Calculated properties

1. ZrPtZn (Cmcm): LDA density of electronic states g(E) within roughly 0.2 eV on either side of the Fermi level 0.521 states/eV per atom
2. AgAl5 (Pmmm): HSE density of electronic states g(E) within roughly 0.2 eV on either side of the Fermi level 0.277 states/eV per atom
3. WIr$_3$ (Pm-3m): revTPSS density of electronic states g(E) within roughly 0.2 eV on either side of the Fermi level 0.699 states/eV per atom, average v$_F$ 4.592 10⁵ m/s
4. Ba$_2$Hg (I4/mmm): WC density of electronic states g(E) within roughly 0.2 eV on either side of the Fermi level 0.993 states/eV per atom, average v$_F$ 4.258 10⁵ m/s
5. Ca$_3$Cu$_2$ (Immm): AM05 density of electronic states g(E) within roughly 0.2 eV on either side of the Fermi level 0.766 states/eV per atom
6. Ta4NbW (C2/m): rev-vdW-DF2 density of electronic states g(E) within roughly 0.2 eV on either side of the Fermi level 1.146 states/eV per atom
7. TaNbCSe$_2$ (P3m1): r2SCAN+rVV10 density of electronic states g(E) within roughly 0.2 eV on either side of the Fermi level 0.197 states/eV per atom
8. Cu2Al (C2/m), on the lattice of Ag2Al: GGA-PBEsol density of electronic states g(E) within roughly 0.2 eV on either side of the Fermi level 0.338 states/eV per atom
9. VRh$_7$ (Fm-3m): HISS density of electronic states g(E) within roughly 0.2 eV on either side of the Fermi level 0.746 states/eV per atom
10. Ca$_2$AuSi (Fm-3m): vdW-DF-cx density of electronic states g(E) within roughly 0.2 eV on either side of the Fermi level 0.506 states/eV per atom, average v$_F$ 5.930 10⁵ m/s
11. Nb$_2$PdSi$_2$ (Immm), ε_[100] = -1.5%, uniaxial: r²SCAN density of electronic states g(E) within roughly 0.2 eV on either side of the Fermi level 0.311 states/eV per atom, strain energy 2.500 meV atom⁻¹, stress along the uniaxial loading direction (positive for tension) -3.471 GPa
12. ScTiAg (P4/nmm): HSE density of electronic states g(E) within roughly 0.2 eV on either side of the Fermi level 0.601 states/eV per atom
13. SnPbGe$_2$Te$_6$ (P312), -1% biaxial strain parallel to (0001): r2SCAN+SOC density of electronic states g(E) within roughly 0.2 eV on either side of the Fermi level 0.310 states/eV per atom
14. SrLaIr$_4$Ge$_4$ (Cmmm): HISS density of electronic states g(E) within roughly 0.2 eV on either side of the Fermi level 0.257 states/eV per atom
15. PtPd$_5$ (P-6m2), cell parameters taken from PtAg$_5$: GGA-PBEsol density of electronic states g(E) within roughly 0.2 eV on either side of the Fermi level 2.602 states/eV per atom, polarization-averaged intraband plasma energy 5.379 eV, Drude plasma frequency for light polarized in the basal plane 5.621 eV, free-carrier plasma energy in the c direction 4.859 eV, ρ$_{0λ}$ averaged over transport directions 4.925 10⁻¹⁶ Ω m², in-plane ρλ product 4.232 10⁻¹⁶ Ω m²
16. Ti$_2$P (P-62m): GGA-PBEsol density of electronic states g(E) within roughly 0.2 eV on either side of the Fermi level 1.036 states/eV per atom
17. Sn$_3$C (R-3m): HSE density of electronic states g(E) within roughly 0.2 eV on either side of the Fermi level 0.264 states/eV per atom
18. Hf3TiBi2P2 (P3m1): LAK density of electronic states g(E) within roughly 0.2 eV on either side of the Fermi level 0.271 states/eV per atom
19. ZrTaNb (P3m1): r²SCAN density of electronic states g(E) within roughly 0.2 eV on either side of the Fermi level 1.314 states/eV per atom, average v$_F$ 3.014 10⁵ m/s, polarization-averaged intraband plasma energy 4.954 eV, Drude plasma frequency for light polarized in the basal plane 4.424 eV, free-carrier plasma energy in the c direction 5.873 eV, ρ$_{0λ}$ averaged over transport directions 8.268 10⁻¹⁶ Ω m²
20. Zr5Al (Cmmm): rev-vdW-DF2 density of electronic states g(E) within roughly 0.2 eV on either side of the Fermi level 1.124 states/eV per atom
21. TaTiMoS$_6$ (P3m1): LDA density of electronic states g(E) within roughly 0.2 eV on either side of the Fermi level 0.413 states/eV per atom
22. TiNiCuAl (P-6m2): r²SCAN density of electronic states g(E) within roughly 0.2 eV on either side of the Fermi level 0.596 states/eV per atom
23. AgYAl4 (Immm), on the lattice of MgYAl4: HSE density of electronic states g(E) within roughly 0.2 eV on either side of the Fermi level 0.364 states/eV per atom
24. RbMoTeO$_6$ (P312): HSE density of electronic states g(E) within roughly 0.2 eV on either side of the Fermi level 0.167 states/eV per atom